Simulation summary

r2SCAN+rVV10 with HSE06 band edges run on 2H-WSe2, In_W center, in the growth that favours it most, with chemical potentials relative to the elements of -1.68 eV for In and -1.83 eV for W (remark: not checked against measurements) finished: formation energy (charge +1, Fermi level at VBM) = 3.80 eV, formation energy (charge 0, Fermi level at VBM) = 3.68 eV, formation energy (charge -1, Fermi level at VBM) = 4.31 eV, formation energy (charge -2, Fermi level at VBM) = 5.42 eV, formation energy (charge -3, Fermi level at VBM) = 6.95 eV, defect formation energy at mid-gap = 3.56 eV
r2SCAN meta-GGA run on monoclinic HfO2 (space group P21/c), nearest-neighbor F_O–F_O pair, charge -2, on the O site with 3 Hf at 2.04 to 2.14 Å (remark: such values missed their lab check, which had only other elements; the frozen core may make Hf's shifts 10 to 20% too large) finished: initial-state shift in Hf 4f core-electron binding energy (ΔCEBE) from its perfect-crystal value, for a single atom 5.1 Å from the defect center = -0.81 eV
B3LYP-D4/C-PCM run on first transition state in the aqueous cleavage of the Ga-O bond of Ga(OH)2(H2O)-OIn(OH)2(H2O) (a cluster model of an oxide of In, Ga, Zn or Sn, such as IGZO or ITO) by oxalic acid, 3 further explicit waters, etchant at 1 mol/L, a path on which the metal first binds the new group; at this point: Ga-O forms finished: Ga–O(leaving group) distance = 1.924 Å, absolute value of the imaginary frequency = 72 cm^-1, gallium–oxygen separation along the forming bond = 2.537 Å, angle between the forming bond and the leaving-group bond = 74 deg
DD-RSH-CAM + a hydrogenic model with r2SCAN's band mass run on rhombohedral GaInZnO4 (space group R3m), Li_i center (remark: a lower state may be missing; the host's gap may be too wide; this method missed its lab check) finished: charge-state transition level (+1/0) referenced to the VBM = 4.44 eV, charge-state transition level (+1/0) under the CBM = 0.03 eV
PBEsol + Boltzmann transport run on PtPb (space group P63/mmc) (remark: the same calculation in r2SCAN missed its lab check) finished: electron mean free path λ along a at 295 K, from the ρλ product and the phonon-limited resistivity = 6.53 nm, λc at 295 K, electron mean free path from (ρλ)_c/ρph,c = 5.46 nm, current-weighted electron mean free path along the a axis at 295 K = 7.40 nm, λe along c (current-weighted, T = 295 K) = 6.88 nm
transition-state theory on rev-vdW-DF2//r2SCAN+rVV10 run on amorphous SiO2 with 4.1 OH/nm², reaction O-[C4H12NSi]* + Hf(NO3)4 → O-Hf(NO3)3* + [C4H12NSi]NO3 at a full inhibitor layer of bis(dimethylamino)dimethylsilane (bound by SiMe2(NMe2)2 + H* → SiC4H12N* + C2H7N; 2.1 per nm²), 1.45 nm² cell, gas at 10 Pa (remark: not checked against measurements; one patch of a glass that a learned potential made; the slab has a lower form; with estimated vibrations) finished: log10 k_fwd (k_fwd in s⁻¹, adsorbed reactant) at 250 °C = -12.1
a collision-limit estimate on CCSD(T)//PBE0-D3(BJ) with Lindemann falloff run on gas-phase reaction MoO2(acac)2 → MoO2(acac) + acac, acac: acetylacetonate (remark: not checked against measurements) finished: log10 of the upper limit to the rate constant in s⁻¹ at 300 °C in 100 Pa of N2 = -7.8
r2SCAN meta-GGA run on cubic PbSe (space group Fm-3m), coherent twin boundary through the anions on (111) (remark: not checked against measurements) finished: fault energy per unit area = 112 mJ/m²
CCSD(T)//ωB97X-D3(BJ) run on gas-phase dissociative electron attachment e⁻ + PH2(OSiMe3) → PH(OSiMe3) + H⁻ (remark: not checked against measurements) finished: thermochemical threshold Eth(0 K) = 2.53 eV
r2SCAN+rVV10 run on FE Hf0.5Zr0.5O2(001) (Pca2_1) between Co-terminated CoSi2(001) plates with no voltage across them, 8 cation planes thick, ordered alloy, fluorite-type CoSi2 strained to fit the film, abrupt single-domain model, polarization counted from cubic fluorite, polarized from bottom to top, with one O vacancy in the outermost layer at the bottom interface, one per 53 Å², neutral cell (remark: not checked against measurements; the electrode is strained by up to 5.1%) finished: relaxed d_min(vac–Zr) = 2.09 Å, relaxed d_min(vac–Si) = 2.43 Å, relaxed d_min(vac–O) = 2.34 Å, relaxed d_min(vac–Hf) = 2.19 Å, relaxed d_min(vac–Co) = 1.91 Å
r2SCAN+rVV10//rev-vdW-DF2 run on MoI3 adsorbed on Mo/Si-terminated tetragonal MoSi2(110) (remark: the same calculation in rev-vdW-DF2 missed its lab check on binding energies) finished: Gibbs free energy change on adsorption (harmonic) at 200 °C and 10 Pa = -4.05 eV, Gibbs free energy change on adsorption (harmonic) at 300 °C and 10 Pa = -3.75 eV, Gibbs free energy change on adsorption (harmonic) at 400 °C and 10 Pa = -3.45 eV
DFT (PBEsol) run on polar o-ZrO2 with 6.25% of the cations replaced by Y and 1.56% of the O sites left vacant as compensation, (111) film at -1% biaxial strain, one quasi-random Zr30Y2O63 cell, uniform polarization reversal with the polar and spacer layers swapping roles (remark: not checked against measurements) finished: energy barrier for polarization reversal = 33.4 meV per formula unit, ΔE(reversed − initial), same dopant site occupancy = 18.3 meV per formula unit, c-axis spontaneous polarization, half the polarization change on switching = 50.2 μC/cm2
DD-PBE0 on HSE06 geometries run on tetragonal HfSiO4 (space group I41/amd), V_O center, charge +1, spin 1/2, about Cs symmetry, nucleus: O with 1 Si at 1.63 Å and 2 Hf at 2.14 to 2.22 Å, 3.47 Å from the atom with the most spin, mean of 2 alike (remark: this charge is never the stable one) finished: isotropic ¹⁷O HFCC = -6.13 MHz, axial component of the ¹⁷O hyperfine tensor, (A∥ − A_iso)/2 = -2.57 MHz, nuclear quadrupole coupling constant of ¹⁷O = -2.49 MHz, N↑ − N↓ in the atom's Voronoi cell = 0.026 electrons
B3LYP-D4/C-PCM run on first transition state in the aqueous oxidation of the Si-Ge bond of SiH3-GeH3 (a cluster model of SiGe) by HO2⁻, 3 further explicit waters, etchant at 1 mol/L, multistep oxidation; at this point: Si-O forms finished: Si–Ge(leaving group) distance = 2.384 Å, absolute value of the imaginary frequency = 53 cm^-1, silicon–oxygen separation along the forming bond = 2.430 Å, angle between the forming bond and the leaving-group bond = 80 deg
B3LYP-D4/C-PCM with 12 explicit outer waters run on aqueous [PtCl5(OH)]²⁻, octahedral, singlet finished: mean Pt–Cl bond distance = 2.367 Å, average Pt–O distance to the hydroxo ligands = 2.029 Å, number of solute–H···OH₂ hydrogen bonds to the outer waters = 0.00, number of H-bonds accepted by the solute from the outer waters = 6
r2SCAN+rVV10 run on antipolar orthorhombic (Pbca) HfO2 with Ge on 18.8% of the cation sites, stress-free, one quasi-random Hf26Ge6O64 cell finished: mean Bader charge on Ge atoms = 2.50 e, mean Bader charge on Hf atoms = 2.73 e, mean Bader charge on O atoms = -1.34 e
HSE06 hybrid DFT run on h-BN, nearest-neighbor V_B–V_N pair, at the measured lattice, charge -1, spin 1/2, about C2v symmetry, nucleus: B with 3 N at 1.40 to 1.50 Å, 1.4 Å from the atom with the most spin, mean of 2 alike finished: boron-11 quadrupole coupling constant (QCC) = 3.41 MHz, EFG asymmetry parameter η = 0.41, N↑ − N↓ in the atom's Voronoi cell = 0.012 electrons, Ns↑ − Ns↓ in the atom's PAW sphere = 0.003 electrons, p-orbital spin population in the atom's PAW sphere = 0.003 electrons
rev-vdW-DF2 run on single B-for-Al substitution 4.2 Å under the mixed Al–Ru termination of RuAl(110) (remark: this method missed its lab check on pure metals) finished: substitutional impurity formation energy (μ_B set by gaseous BH3 minus 3/2 H2, μ_Al by bulk solid Al) = 0.92 eV
r2SCAN on r2SCAN+rVV10 geometries run on organosilica glass (SiCOH) with equimolar CH3 and Si (model composition Si22C22O33H66), reaction Si-CH3 + H2 → Si-H + CH4 of one molecule with one Si-CH3 bond, at one 1.85 Å bond picked for a low transition state, with the attacked Si bonded to 2 O and 2 C, and the leaving C to 3 H and 1 Si at angles of 111°, 111° and 113° to the bond (remark: barely checked against measurements; the glass is a bond-switching model; other bonds change too; probably about 0.2 eV too low, to judge by coupled cluster on molecules) finished: ETS (vs. free gas + empty glass) = 2.90 eV, ETS − E(lowest state of the molecule beside the bond) = 2.91 eV
r2SCAN meta-GGA run on antipolar orthorhombic (Pbca) ZrO2 with Y on 12.5% of the cation sites, Si on 6.25% of the cation sites and compensating vacancies on 3.12% of the O sites, stress-free, one quasi-random Zr26Y4Si2O62 cell (remark: not checked against measurements) finished: relative energy (polar Pca2_1 phase = 0) = 8.0 meV per formula unit
LAK on r2SCAN geometries run on non-crystalline In–Ga–Zn oxide with [In]:[Ga]:[Zn] = 2:1:3, O atom (of a hydroxyl; neighbours In at 2.12 Å (which has 5 O), Zn at 2.24 Å (5 O), In at 2.28 Å (6 O); H at 1.009 Å; 1.01 Å from the defect) at interstitial H (charge +1; as a hydroxyl; nearest metals Zn at 2.5 Å, In at 2.7 Å, In at 2.7 Å, In at 2.7 Å and Zn at 2.9 Å) (remark: such values missed their lab check; a learned potential made the glass; includes a lasting rearrangement of the glass; the sign means little, as η is near 1) finished: C_Q(¹⁷O) = -4.61 MHz, EFG asymmetry parameter η = 0.73
r2SCAN meta-GGA run on In2O3 in the amorphous phase, In atom (bonded to 4 O; 2.75 Å from the defect) at an O vacancy holding two H (charge +2; as one H on metal and a hydroxyl; the missing O was bonded to 4 In; nearest metals In at 1.9 Å, In at 2.2 Å, In at 2.3 Å, In at 2.5 Å and In at 3.7 Å) (remark: not checked against measurements; a learned potential made the glass; without the cell's charged background, about 0.2 eV higher per unit of positive charge; with the core hole its sign may differ) finished: initial-state In 1s core-level shift (CLS) from the mean In binding energy in the defect-free film = -0.05 eV, In 1s binding energy shift without final-state effects, relative to the same atom in the absence of the defect = 0.20 eV
r2SCAN+rVV10//rev-vdW-DF2 run on reaction Ir(EtCp)(cod)(g) + 3/2 Al(CH3)2Cl(g) → IrAl(s) + 1/2 AlCl3(g) + cyclo[C(CCH2)CHCHCHCH](g) + 4 C2H4(g) + 1/4 C2H2(g) + 5/2 CH3(g), cod: 1,5-cyclooctadiene (remark: this method missed its lab check, putting depositions too far uphill) finished: ΔE_elec of reaction = 7.76 eV, reaction free energy at 200 °C with each gas at 1 bar = 2.67 eV, reaction free energy at 300 °C with each gas at 1 bar = 1.74 eV, reaction free energy at 400 °C with each gas at 1 bar = 0.82 eV
detailed balance with unit sticking on rev-vdW-DF2 run on Al(CH2CHCH2)I2 adsorbed on Al/Ni-terminated NiAl(110) (remark: this method missed its lab check on binding energies; a bond is so stretched that an adsorbate may be little more than its pieces; some starts fell apart, so it may be short-lived) finished: common logarithm of the desorption rate coefficient k_des in s⁻¹ at 200 °C = -5.7, common logarithm of the desorption rate coefficient k_des in s⁻¹ at 300 °C = -1.5, common logarithm of the desorption rate coefficient k_des in s⁻¹ at 400 °C = 1.3
RPBE//PBE0-D3(BJ) run on the gas-phase reaction CH3CH(CH3)NH2 → CH3CHCH2 + NH3 (remark: the same calculation in ωB97M-V missed its lab check on main-group barriers) finished: enthalpy barrier at 298 K for one step = 261.1 kJ/mol
rev-vdW-DF2 on r2SCAN+rVV10 geometries run on amorphous SiC:H dielectric whose H atomic fraction is 42% (represented by Si40C44H60), reaction Si-H + HCl → Si-Cl + H2 of one molecule with one Si-H bond, at one 1.48 Å bond picked as typical, with the attacked Si bonded to H at 1.48, C at 1.92, C at 1.93 and C at 2.03 Å, and the leaving H to 1 Si (remark: the same calculation in r2SCAN+rVV10 missed its lab check on reaction energies; the glass is a bond-switching model) finished: ΔE_rxn (vs. free molecule + empty glass, by-product removed to the gas phase, negative = favourable) = -0.12 eV
rev-vdW-DF2//r2SCAN+rVV10 run on bare Mo(110), TaCl5 adsorbed on a full inhibitor layer of butanethiol (bound by BuSH → C4H9S* + ½ H2; 5.9 per nm²), 1.54 nm² cell (remark: not checked against measurements) finished: energy of molecular adsorption, with negative values meaning bound = -0.64 eV
r2SCAN ΔSCF on r2SCAN+rVV10 geometries run on Ir(111), with a quarter layer of O in fcc hollows (2×2), O atom (bonded to H and O, and to Ir of the surface; donating an H bond to O) of intact adsorbed H2O2, coverage 0.98 per nm² (remark: at best metastable, as a reacted form is lower) finished: O 1s binding energy (referenced to the Fermi level, calibrated to one measured line) = 533.22 eV
ωB97X-D3(BJ) run on gaseous FeCpH(CO), name: carbonyl(cyclopentadienyl)hydridoiron finished: energy of zero-point vibrations = 2.713 eV
HSE06 on r2SCAN+rVV10 geometries run on 5-layer stack of MoS2 in AbA BaB AcA CaC AcA stacking, sites lettered from the bottom, anions in capitals (remark: not checked against measurements) finished: VBM at Γ relative to the vacuum level above = -5.779 eV, layer 1 contribution to the VBM (layers counted from the bottom) = 3 %, layer 2 contribution to the VBM (layers counted from the bottom) = 21 %, layer 3 contribution to the VBM (layers counted from the bottom) = 40 %, layer 4 contribution to the VBM (layers counted from the bottom) = 29 %, layer 5 contribution to the VBM (layers counted from the bottom) = 6 %
r2SCAN ΔSCF on r2SCAN+rVV10 geometries run on clean c-TaN(100) with a distorted structure, C atom (bonded to 3 H and Si, and to Ta of the surface; one of 2 alike) of intact adsorbed SiMe3(NHSiMe3), coverage 0.65 per nm² (remark: not checked against measurements; the thin slab distorts; the surface is metastable, as it has a lower form; the slab is probably too thin, so it may be 0.4 eV off; at best metastable, as a reacted form is lower; the hole is probably overscreened in this small cell) finished: core-level C 1s binding-energy shift (relative to C bonded to 3 H and Si in gaseous SiMe3(NHSiMe3), after adding the adsorbate-free surface's work function) = -0.92 eV, final-state (screening) part of the C 1s shift (relative to C bonded to 3 H and Si in gaseous SiMe3(NHSiMe3), after adding the adsorbate-free surface's work function) = -2.21 eV
HSE06 hybrid DFT run on wz-Al0.67Sc0.33N with a cation-site La concentration of 16.7%, stress-free, one quasi-random Al24Sc16La8N48 cell (remark: the same calculation in r2SCAN+rVV10 missed its lab check) finished: k_t² = 13.4 %